First-principles data

Task: estimate the PBE+U result for Zn2MoO4(SeO3) (space group P21).
Answer: formation energy per atom -1.67 eV per atom